formula, space group, system, method, remark, "equilibrium activation energy for diffusion by the Nb vacancy mechanism, relative to its most stable site (Nb-rich limit) [eV]", "Q (V_Nb mechanism, equilibrium, N-rich, from the most stable site) [eV]"
niobium nitride, P-6m2, "Ag impurity, Δμi ≤ 0 and vacancy E_f ≥ 0 as the only bounds on the rich limits, no limits from other compounds", optB86b-vdW on r2SCAN geometries, the same calculation in r2SCAN missed its lab check, 5.83, 3.16
Nb4N3, I4/mmm, "Li impurity, Δμi ≤ 0 and vacancy E_f ≥ 0 as the only bounds on the rich limits, no limits from other compounds", r2SCAN, this method missed its lab check, 5.20, 3.57